| Formula | Symmetry | System | Functional | Remark | Result |
|---|---|---|---|---|---|
| Ti2Rh | I4/mmm, no. 139 | (001) surface, film thickness 14.5 Å | HSEsol | doubtful: it includes the strain energy of another functional's geometry | γ_surf 3.2 J m⁻² |
| Sr2PdO4 | Pbam, no. 55 | (010) surface, film thickness 14.6 Å | r2SCAN | - | valence band maximum below the vacuum level 4.0 eV |
| LaBiO2I2 | P4mm, no. 99 | - | sX-LDA | - | median optical transition energy 5.984 eV |
| Fe4CoGa | P4/mmm | - | r2SCAN | - | lattice parameter along the a axis 2.959 angstrom; cell length c 8.172 angstrom |
| RhPt4 | R-3m | (0001) surface, 11.2 Å film | PBEsol | - | work function φ 5.7 eV |
| CsK2OsO4 | I-4m2, no. 119 | (100) surface, film thickness 12.8 Å | r2SCAN | - | E_vac − E_CBM 3.0 eV |
| W4Os8GaSn3 | I4/mmm | - | r2SCAN | doubtful: it includes the strain energy of another functional's geometry | E_form 0.2 eV per atom |
| SnGe2Te3 | P3m1 | neutral Ge vacancy (site 2 of 2), 24-atom cell, from the pure elements | rVV10 | doubtful | E_form 0.8 eV |